Computed values

Compound & Case & Theory & Remark & Activation enthalpy ΔH‡ at 298 K for the singlet pathway from isolated reactants [kJ mol⁻¹] \\
\hline
the gas-phase oxidative addition Rh(acac)(cod) + SiH4 → RhH(SiH3)(acac)(cod) & acac: acetylacetonate, cod: 1,5-cyclooctadiene & r2SCAN-D4//ωB97X-D3(BJ) & the same calculation in ωB97M-V missed its lab check on activation energies & 22.2 \\